Calculated properties

r2SCAN meta-GGA gives Au substituting for Cu in Li2CuRhO4 (space group P2/m) (1 in 4) (remark: doubtful) an energy of substitution of 1.68 eV.